{"compound": "m-zirconium(IV) oxide", "system": "arsenic-for-zirconium substitution (As_{Zr}), charge 0, spin 1/2, about C1 symmetry, nucleus: Zr with 7 O at 2.04 to 2.27 Å, 3.68 Å from the atom with the most spin", "method": "HSE06", "remark": "this charge is never the stable one; the isotropic part is numerically unsure by about 3 MHz; the isotropic part lacks core polarization", "⁹¹Zr principal hyperfine coupling constant of smallest magnitude [MHz]": -5.01, "⁹¹Zr hyperfine interaction tensor eigenvalue of second-largest magnitude [MHz]": -5.30, "⁹¹Zr hyperfine interaction tensor eigenvalue of greatest magnitude [MHz]": -10.3}
{"compound": "ordered Hf0.5Zr0.5O2", "space_group": "Pc, No. 7", "system": "oxygen–zirconium divacancy (V_{O}–V_{Zr}), polar orthorhombic phase, Hf and Zr in alternate (001) planes, charge -1, spin 1/2, on the O site with 1 Hf and 2 Zr at a mean 2.11 Å, about C1 symmetry, nucleus: Zr with 7 O at 2.07 to 2.27 Å, 3.79 Å from the atom with the most spin", "method": "HSE06", "remark": "this charge is never the stable one; the isotropic part is numerically unsure by about 3 MHz; the isotropic part lacks core polarization", "⁹¹Zr principal hyperfine coupling constant of smallest magnitude [MHz]": 0.62, "⁹¹Zr hyperfine interaction tensor eigenvalue of second-largest magnitude [MHz]": 4.31, "⁹¹Zr hyperfine interaction tensor eigenvalue of greatest magnitude [MHz]": 4.46}